the reaction HfBr2* + H* → HfBr* + HBr* on Hf/N-terminated HfN(100) by rev-vdW-DF2 (remark: a lower path, on which other bonds change too, may exist; freeing the products takes more than this barrier; a reactant or product has no intact minimum) → Hf-Br bond length in the transition state (breaking bond) 3.45 Å, transition-state Br–H distance for the bond being formed 1.54 Å, magnitude of the TS imaginary frequency with the slab atoms held fixed 51 cm⁻¹, net Bader charge of the adsorbate at the transition state -0.24 e, ZPE correction to the forward barrier -0.03 eV